Simulation summary

r2SCAN+rVV10 gives LaTe2 in P4/nmm a La 5d partial density of states at the Fermi level per eV per La atom of 0.090, a La 4f partial density of states at the Fermi level per eV per La atom of 0.046, a Te 5s partial density of states at the Fermi level per eV per Te atom of 0.009 and a Te 5p partial density of states at the Fermi level per eV per Te atom of 0.20.
r2SCAN gives Y6RuIn3 in P2_1/m, monoclinic an yttrium 4d occupation number per atom of 2.0, an Y 4d-band center vs. E_F (occupied states) of -1.63 eV, a ruthenium 4d occupation number per atom of 7.4, a Ru 4d-band center vs. E_F (occupied states) of -1.94 eV, an indium 5s occupation number per atom of 1.2 and an In 5s-band center vs. E_F (occupied states) of -5.80 eV.
r2SCAN gives Y3Rh5B2 in P4/mbm, tetragonal an ε_2^inter(0.5 eV) of 50, an ε_2^inter(0.75 eV) of 44, an ε_2^inter(1 eV) of 31, an ε_2^inter(1.25 eV) of 25, an ε_2^inter(1.5 eV) of 22 and an ε_2^inter(2 eV) of 16.
r2SCAN shifted to the HSE06 gap gives CsGeF5 in Imma, orthorhombic a static index of refraction (electronic only) of 1.42, an electronic dielectric constant of 2.01, a refractive index at 589 nm of 1.43, a long-wavelength birefringence of 0.005, a birefringence (λ = 589 nm) of 0.005 and an Abbe number V_d of 95.